Calculated properties

Compound & Case & Theory & Remark & Result \\
\hline
amorphous HfO$_{2}$–crystalline Ta$_{3}$V interface, with 4.5 interfacial O atoms per nm² & - & r²SCAN & a learned potential made the glass & separated-electrode WF 4.814 eV; ideal work of separation with unrelaxed surfaces 3.043 J m⁻² \\
wurtz-kesterite Ag$_{2}$ZnSiS$_{4}$(010) with a cubic LaSb(100) overlayer & - & r2SCAN+rVV10 & - & minimum distance across the interface d$_{min}$ 2.63 Å; interfacial dipole shift -0.70 eV \\
InAs0.375Sb0.625/Cd0.0625Mg0.9375Te on InAs0.375Sb0.625(110) & - & HSE06 + SOC & a layer has next to no gap & valence-band edge of the first layer above that of the second layer 1.244 eV; computed E$_{g}$(first layer) -0.033 eV; computed E$_{g}$(second layer) 2.836 eV \\
In(101)/PtSe$_{2}$ monolayer junction & - & r2SCAN+rVV10 & - & work of separation without relaxation 0.556 J m⁻²; vertical distance between the monolayer and the surface 2.865 Å; contact work function 3.880 eV; change in E$_{vac}$ after adding the 2D layer 0.809 eV \\
VIr$_{3}$/c-BN(110) interface & - & r2SCAN with HSE06 band edges & this method failed its lab check & electron Schottky barrier 3.27 eV; hole Schottky barrier 2.51 eV \\
monoclinic As$_{2}$Te$_{3}$(001) with a trigonal SrMg$_{2}$Sb$_{2}$(0001) overlayer & - & r2SCAN+rVV10 with HSE06 band edges & - & valence-band edge of the film above that of the substrate 0.33 eV; conduction-band edge of the film above that of the substrate 0.96 eV \\
tetragonal Sr$_{2}$TiO$_{4}$(110) with a monoclinic TaSe$_{3}$(001) overlayer & - & r2SCAN+rVV10 & - & minimum distance across the interface d$_{min}$ 1.93 Å; interfacial dipole shift 0.93 eV \\
cubic CrN(100) with a cubic SrMg(100) overlayer & - & r2SCAN+rVV10 & this method failed a lab check: work of separation & work of separation per unit area 1.79 J m⁻² \\
P-6m2 MoP(0001) on Cmce CoGe2(201) & - & r2SCAN+rVV10 & - & work of separation per unit area 4.25 J m⁻²; minimum distance across the interface d$_{min}$ 2.48 Å; interfacial contact potential -0.58 eV \\
amorphous Sn$_{0.6}$Sc$_{0.4}$O$_{1.8}$/4H-SiC heterojunction & - & dielectric-dependent PBE0 & a learned potential made the glass & computed insulator band gap 3.972 eV \\
cubic SrN$_{2}$O$_{6}$(100) with a tetragonal InGaP$_{2}$(001) [zincblende (100)] overlayer & - & r2SCAN+rVV10 & - & work of separation per unit area 0.36 J m⁻²; minimum distance across the interface d$_{min}$ 2.52 Å; interfacial dipole shift -0.37 eV \\
trigonal Si$_{3}$N$_{4}$(10$\bar{1}$0) with a monoclinic TaAs$_{2}$(100) overlayer & - & r2SCAN+rVV10 & this method failed a lab check: work of separation & work of separation per unit area 2.01 J m⁻² \\
tetragonal NbAs(103) with a NiAs-type RhTe(10$\bar{1}$1) overlayer & - & r2SCAN+rVV10 & - & work of separation per unit area 1.45 J m⁻²; minimum distance across the interface d$_{min}$ 2.33 Å; interfacial contact potential -0.19 eV \\
P21/m MoTe2(001) on Pm-3m SrTiO3(110) & - & r2SCAN+rVV10 & - & minimum distance across the interface d$_{min}$ 2.95 Å; interfacial dipole shift -0.04 eV \\
hcp Tl(10$\bar{1}$1) on a rhombohedral RbSmS$_{2}$(0001) substrate & - & r2SCAN+rVV10 with HSE06 band edges & this method failed a lab check: a barrier's change between two metals on one substrate; 4f levels left out & electron Schottky barrier 2.79 eV; hole Schottky barrier 0.30 eV \\
cubic TmAu(110) with an orthorhombic HfSi$_{2}$(010) overlayer & - & r2SCAN+rVV10 & - & work of separation per unit area 3.00 J m⁻²; minimum distance across the interface d$_{min}$ 2.62 Å; interfacial contact potential 1.73 eV \\
trigonal CaMg$_{2}$Bi$_{2}$(0001) with an antiperovskite Ti$_{3}$InN(110) overlayer & - & r2SCAN+rVV10 & this method failed a lab check: work of separation & work of separation per unit area 2.21 J m⁻² \\
tetragonal AgInS$_{2}$(110) with a cubic AlAs(110) overlayer, coincidence cell 2 & - & r2SCAN+rVV10 with dielectric-dependent hybrid r2SCAN band edges & this method missed its lab check & valence-band edge of the film above that of the substrate 0.33 eV; conduction-band edge of the film above that of the substrate 0.81 eV \\
cubic SnTe(100) with a trigonal ZrSe$_{2}$(0001) overlayer & - & r2SCAN+rVV10 & - & work of separation per unit area 0.41 J m⁻²; minimum distance across the interface d$_{min}$ 3.31 Å; interfacial dipole shift 1.04 eV \\
wurtz-stannite Cu$_{2}$CdSiSe$_{4}$(010) with a cubic CeO$_{2}$(111) overlayer & - & r2SCAN+rVV10 & - & work of separation per unit area 0.75 J m⁻²; minimum distance across the interface d$_{min}$ 1.94 Å; interfacial dipole shift -0.47 eV \\
WB/AlGaSb$_{2}$(001) interface & - & r2SCAN with HSE06 band edges & this method failed its lab check & electron Schottky barrier 0.32 eV; hole Schottky barrier 0.53 eV \\
amorphous Al$_{2}$O$_{3}$–crystalline Au$_{3}$Cu interface & - & r²SCAN & a learned potential made the glass & separated-electrode WF 5.130 eV; ideal work of separation with unrelaxed surfaces 0.557 J m⁻² \\
Cmc21 Si2N2O(110) on P63/mmc Ru(0001) & - & r2SCAN+rVV10 & an idealized interface; this method failed its lab check & inverse areal capacitance of the interface with ions held fixed -2.0 m²/F; clamped-ion equivalent oxide thickness change ΔEOT -0.7 Å \\
RhSb on InGaP2(001) & - & r²SCAN & - & interfacial energy γ 0.74 J m⁻² \\
cubic Mo$_{3}$Ga(100) on an orthorhombic GeS(001) substrate & - & r2SCAN+rVV10 with HSE06 band edges & this method failed a lab check: a barrier's change between two metals on one substrate & electron Schottky barrier 1.13 eV; hole Schottky barrier 0.56 eV \\
RhPb2 on AlGaN2(10-10) & - & r²SCAN & - & interfacial energy γ 1.78 J m⁻² \\
amorphous Nb$_{0.9}$Mg$_{0.1}$O$_{2.35}$/GaN heterojunction & - & dielectric-dependent PBE0 & a learned potential made the glass & computed insulator band gap 5.462 eV \\
Si(001)/SiO$_{2}$ interface with roughness and interstitial F & 1.69·10¹⁴ at./cm² & r²SCAN & another sort of site lies lower; a lone dopant may differ; an idealized interface; this method failed its lab check & E$_{seg}$ (from bulk Si) -1.75 eV; upward shift of the SiO$_{2}$ band edges relative to silicon caused by the dopant -0.23 eV \\
YGa/GaN(10$\bar{1}$0) interface & - & r²SCAN & - & interfacial energy γ 0.63 J m⁻² \\
hexagonal BN(0001) with a cubic CdTe(110) overlayer & - & r2SCAN+rVV10 with HSE06 band edges & - & valence-band edge of the film above that of the substrate 1.34 eV; conduction-band edge of the film above that of the substrate -2.89 eV \\
cubic Lu$_{2}$O$_{3}$(110) with a cubic InP(110) overlayer & - & r2SCAN+rVV10 with HSE06 band edges & - & valence-band edge of the film above that of the substrate 1.86 eV; conduction-band edge of the film above that of the substrate -2.48 eV \\
MoTeSe on WSeTe & - & r2SCAN+rVV10 with HSE06 band edges & this method failed a lab check: barrier for holes & valence-band edge of the bottom layer above that of the top layer 1.015 eV \\